Compound; Symmetry; Case; Theory; Remark; Result
Au₂BaSe₄Sn; P-42₁c; -; DFT (r2SCAN); -; B_0 30 GPa
NaPrTe2; R-3m; -; r2SCAN+rVV10; -; "density 5.22 g/cm^3; energy above the convex hull of competing phases -68 meV per atom"
Cd₁₅Ge₈P₃₂PbSi₈; P1; -; r2SCANh; -; ΔH_f -0.20 eV per atom
N₆Re₁₀TiV; P3m1; neutral N vacancy (Vac_{N}), N-rich limit; DFT (r2SCAN); -; defect formation energy 0.41 eV
Nb₂S₆Ti; P6₃/mcm; -; r2SCAN+rVV10; -; "density 4.04 g/cm^3; energy above the convex hull of competing phases 75 meV per atom; cohesive energy of the solid 5.35 eV per atom; D(E_F) 0.33 per eV per atom"
Nb3B2; P4/mbm; -; MS2; -; net spin moment 0.00 μ_B/atom
F₄Pr₂Te; R-3m; -; r2SCAN+rVV10; -; ΔH_f -3.85 eV per atom
In₃N₇Nb₃Ta₁₂; P-31m; (0001) face; DFT (r2SCAN); -; surface energy γ 0.23 J/m²
TiGe2O6; Pbcn; -; hybrid DFT (HSE06); -; net spin moment 0.00 μ_B/atom
bismutohauchecornite (Bi₂Ni₉S₈); -; (201) face; DFT (r2SCAN); on (201), next to Ni; "activation barrier E_a for dissociative adsorption of H₂(g) calculated with the r2SCAN functional 0.27 eV; dissociation barrier of adsorbed H₂ (r2SCAN) 0.34 eV; r2SCAN transition-state energy for H₂ dissociation 0.27 eV; E_ads(dissociated H₂, adjacent fragments, r2SCAN) 0.07 eV"
Ag₃Al₂BO₁₂Si₃; C2; -; DFT (r2SCAN); no self-trapped carrier was found; stabilization energy due to electron self-trapping 0.00 eV
magnesium tantalate; P321; compare: structure; PBEsol against the same structure relaxed again; -; PBEsol total energy minus that of the lower structure in the attempt's report 29 meV per atom